{"formula": "GaMe3 adsorbed on hydroxylated bixbyite Y2O3(111), with 3.1 bridging OH per nm²", "case": "molecular adsorption, coverage 0.52 nm⁻²", "xc": "r2SCAN+rVV10", "shortest C_ads–Y_surf bond distance [angstrom]": 2.88, "shortest Ga_ads–O_surf bond distance [angstrom]": 1.94, "largest Ga-C bond length change upon adsorption [angstrom]": 0.093}